Simulation summary

We ran RPA@r2SCAN on Ag1 In1 Pt2 [P4/mmm, #123] and found that its ΔH_f is -0.30 eV per atom.